slab model of the orthorhombic Pca21 HfO2 (100) surface (free-standing, 5 cation layers), polar along c, both faces bare
functional: r2SCAN+rVV10
remark: the same calculation in HSE06 missed its lab check; the k-mesh can miss a band edge
ionisation energy from the bulk band edge (mean of both faces): 8.02 eV

substitutional Sn at a site 4.4 Å below the Ir(111) surface
functional: rev-vdW-DF2
remark: this method missed its lab check on pure metals
substitution energy E_sub (Sn from solid α-Sn, Ir to solid Ir): 0.78 eV

gas-phase protolysis Ir(MeCp)(chd) + HCl → Ir(chd)Cl + MeCpH, MeCpH: 1-methylcyclopentadiene, chd: 1,3-cyclohexadiene
functional: PBE0-D3(BJ)//ωB97X-D3(BJ)
remark: the same calculation in ωB97M-V missed its lab check on activation energies
H(TS) − H(separated reactants) at 298 K on the singlet (S = 0) surface: 104.3 kJ mol⁻¹

O solute atom in the Σ9 (221)/[1-10] symmetric tilt GB of face-centred cubic Rh, on a Rh site at a distance of 0.8 Å from the grain boundary plane, 1 solute atom per 0.87 nm² of boundary
functional: r²SCAN
remark: this method missed its lab check; the solute relaxes over 1 Å off that site
segregation energy from interstitial solution in bulk rhodium (negative when the solute is bound): -0.56 eV